First-principles data

DFT-r2SCAN predicts that a Zn atom (neighbours O at 1.90, 1.92 and 2.12 Å; H at 1.73 Å; nearest metal In at 2.77 Å; 1.73 Å from the defect) at an O vacancy holding one H (charge -1; as H on metal; the missing O was bonded to 1 In and 3 Zn; nearest metals Zn at 1.7 Å, Zn at 1.9 Å, In at 2.1 Å, Zn at 2.6 Å and Zn at 2.9 Å) in amorphous InZnO_x (In/Zn = 1/5) (remark: such values missed their lab check; a learned potential made the glass; it may ionize in a larger cell; metals trap two of the electrons, and in HSE06 such forms are almost never as stable as charge +1) has a C_Q (e²qQ/h) of ⁶⁷Zn of -26.4 MHz and a quadrupole asymmetry parameter η of 0.60.
DFT-r2SCAN predicts that a Zn atom (bonded to 4 O; 3.79 Å from the defect) at interstitial H (charge +1; as a hydroxyl; nearest metals Zn at 2.2 Å, Ga at 2.3 Å, Zn at 2.4 Å, Zn at 2.6 Å and Ga at 2.6 Å) in amorphous Ga-Zn oxide (Ga:Zn = 1:1) (remark: such values missed their lab check; a learned potential made the glass) has a C_Q (e²qQ/h) of ⁶⁷Zn of 13.4 MHz and a quadrupole asymmetry parameter η of 0.46.
DFT-r2SCAN gives a Zn atom (bonded to 4 O; 3.93 Å from the defect) at an O vacancy holding one H (charge +1; as H on metal; the missing O was bonded to 1 Ga and 2 Zn; nearest metals Zn at 1.7 Å, Zn at 1.9 Å, Ga at 2.4 Å, Zn at 2.8 Å and Zn at 2.8 Å) in amorphous Ga-Zn oxide (Ga:Zn = 1:5) (remark: such values missed their lab check; a learned potential made the glass) a C_Q (e²qQ/h) of ⁶⁷Zn of 34.0 MHz and a quadrupole asymmetry parameter η of 0.31.
DFT-r2SCAN predicts that a Zn atom (bonded to 4 O; 3.18 Å from the defect) at an O vacancy holding one H (charge -1; as H on metal; the missing O was bonded to 1 Ga and 3 Zn; nearest metals Ga at 1.8 Å, Zn at 2.1 Å, Zn at 2.2 Å, Zn at 2.8 Å and Zn at 3.2 Å) in amorphous GaZnO_x (Ga/Zn = 1/2) (remark: such values missed their lab check; a learned potential made the glass; metals trap two of the electrons, and in HSE06 such forms are almost never as stable as charge +1) has a C_Q (e²qQ/h) of ⁶⁷Zn of -19.2 MHz and a quadrupole asymmetry parameter η of 0.71.